Computed values

AlN(0001) with 75% F coverage relative to the top-layer Al sites, surface Al atom (bonded to 3 N and F; 1.8 Å below the adsorbate-free surface's top heavy atom) beside intact adsorbed H2O, adsorption density 1.00 nm⁻²; PBEsol ΔSCF on r2SCAN+rVV10 geometries (remark: its lab check passed, but had no case like this; the slab has an unscreened polarization field; the slab's own field lowers the top's lines by roughly 0.55 eV against the substrate's; a bond of the surface opens); aluminum 2p3/2 core-electron binding energy shift (ΔCEBE) from the same level in the substrate: 0.95 eV
clean α-Al2O3(0001) surface, surface Al atom (bonded to 3 O, and to I of the adsorbate; 0.2 Å above the adsorbate-free surface's top heavy atom) beside intact adsorbed HI, adsorption density 0.73 nm⁻²; HSE06 ΔSCF on r2SCAN+rVV10 geometries (remark: its lab check passed, but had no case like this; at best metastable, as a reacted form is lower); aluminum 2p3/2 core-electron binding energy shift (ΔCEBE) from the same level in the substrate: 0.06 eV